According to HSE06 on r2SCAN geometries, an O atom (bonded to 2 In and 2 Zn; 2.84 Å from the defect) at interstitial H (charge -1; as H on metal; nearest metals Zn at 1.7 Å, Zn at 1.7 Å, Zn at 2.6 Å, In at 2.6 Å and In at 3.3 Å) in amorphous In-Zn-O with In:Zn = 1:5 (remark: such values missed their lab check; a learned potential made the glass; usually not the lowest form at this charge) has a NQCC C_Q for ¹⁷O of -2.59 MHz. At the LAK on r2SCAN geometries level, an O atom (bonded to 3 In and 1 Zn; 2.99 Å from the defect) at interstitial H (charge -1; as H on metal; nearest metals In at 1.9 Å, In at 2.0 Å, Zn at 2.3 Å, Zn at 2.8 Å and In at 3.2 Å) in amorphous oxide with a metal composition of In:Ga:Zn = 3:1:2 (remark: such values missed their lab check; a learned potential made the glass; usually not the lowest form at this charge) shows a NQCC C_Q for ¹⁷O of -1.53 MHz. According to LAK on r2SCAN geometries, an O atom (bonded to 2 In and 1 Ga; 3.54 Å from the defect) at an O vacancy holding two H (charge +2; as one H on metal and a hydroxyl; the missing O was bonded to 1 In and 2 Ga; nearest metals Ga at 1.8 Å, Ga at 1.9 Å, In at 2.5 Å, Ga at 3.2 Å and Ga at 3.6 Å) in amorphous In-Ga-O with In:Ga = 1:5 (remark: such values missed their lab check; a learned potential made the glass) has a NQCC C_Q for ¹⁷O of 5.67 MHz. At the DFT-r2SCAN level, an O atom (bonded to 2 In and 1 Zn; 3.57 Å from the defect) at an O vacancy holding one H (charge +1; as H on metal; the missing O was bonded to 2 In and 2 Zn; nearest metals Zn at 1.9 Å, In at 2.1 Å, In at 2.2 Å, Zn at 2.3 Å and Zn at 3.0 Å) in amorphous In-Zn-O with In:Zn = 1:1 (remark: such values missed their lab check; a learned potential made the glass) shows a NQCC C_Q for ¹⁷O of 4.81 MHz and a η (EFG) of 0.56. At the DFT-r2SCAN level, an O atom (bonded to 1 In, 1 Ga and 2 Zn; 3.23 Å from the defect) at interstitial H (charge -1; as a hydroxyl; nearest metals In at 2.6 Å, In at 2.6 Å, Zn at 2.8 Å, In at 2.9 Å and Zn at 3.1 Å) in amorphous oxide with a metal composition of In:Ga:Zn = 2:1:2 (remark: such values missed their lab check; a learned potential made the glass; it may ionize in a larger cell; metals trap two of the electrons, and in HSE06 such forms are almost never as stable as charge +1) shows a NQCC C_Q for ¹⁷O of 2.34 MHz and a η (EFG) of 0.57. According to DFT-r2SCAN, an O atom (bonded to 3 In and 1 Zn at 1.96 to 2.18 Å) in amorphous oxide with a metal composition of In:Ga:Zn = 3:1:1 (undefected host, quenched structure no. 6) (remark: such values missed their lab check; a learned potential made the glass) has a NQCC C_Q for ¹⁷O of 1.77 MHz and a η (EFG) of 0.51. According to HSE06 on r2SCAN geometries, an O atom (bonded to 2 In and 2 Zn; 3.84 Å from the defect) at an O vacancy (charge 0; the missing O was bonded to 3 In and 1 Zn; nearest metals In at 1.8 Å, In at 2.0 Å, Zn at 2.5 Å, In at 2.7 Å and In at 3.5 Å) in amorphous In-Zn-O with In:Zn = 1:3 (remark: such values missed their lab check; a learned potential made the glass; it may ionize in a larger cell) has a NQCC C_Q for ¹⁷O of 1.83 MHz. According to DFT-r2SCAN, an O atom (bonded to 3 In and 1 Zn; 3.34 Å from the defect) at interstitial H (charge -1; as a hydroxyl; nearest metals Zn at 2.4 Å, Zn at 2.4 Å, In at 2.6 Å, In at 2.7 Å and Zn at 2.7 Å) in amorphous In-Zn-O with In:Zn = 1:2 (remark: such values missed their lab check; a learned potential made the glass; it may ionize in a larger cell; metals trap two of the electrons, and in HSE06 such forms are almost never as stable as charge +1; includes a lasting rearrangement of the glass) has a NQCC C_Q for ¹⁷O of 2.01 MHz and a η (EFG) of 0.78.